First-principles data

Within PBE0-D3(BJ)/SMD//B3LYP-D4, the aqueous cleavage of the Si-N bond of Si(NH2)2(OH)-NHSiH3 (a cluster model of silicon nitride) by water (helped by acetic acid) (3 additional explicit water molecules, 1 M etchant, associative mechanism) (remark: this method missed its lab check) is found to have a ΔG of the product complex vs. separated reactants (25 °C) of -82.6 kJ/mol.

Within r²SCAN-D4//PBE0-D3(BJ), the gas-phase reaction SiH3(OiPr) → SiH3(OH) + propene (remark: not checked against measurements) is found to have a ΔH‡ (298 K), one step of 225.5 kJ/mol.

loss of the CF3C(O)CC(CF3)O ligand from Cu(CF3C(O)CC(CF3)O)* to the Cu(111) surface, leaving Cu* was studied in harmonic transition-state theory on RPBE//rev-vdW-DF2, where its log10 of the forward rate constant in s⁻¹ at 200 °C equals 10.5, its log10 of the forward rate constant in s⁻¹ at 300 °C equals 10.8, its log10 of the forward rate constant in s⁻¹ at 400 °C equals 11.0 and its log10 of the reverse rate coefficient in s⁻¹ per surface site at 300 °C, for unit coverages of the reacting species equals 11.7.

The etch step (*Ge)SiF3 + F2(g) → *GeF + SiF4(g) (F2 breaking the last Si-Ge back bond; once the site has reacted with 2 F2; Ge in place of two of the site's Si neighbours) on dimer-reconstructed Si(100)-(2×1) surface with each dimer atom capped by one F (surface unit cell of 1.18 nm²) was studied in RPBE//r²SCAN+rVV10 (remark: not checked against measurements), where its ΔE_rxn (separated reactants → separated products) equals -7.04 eV.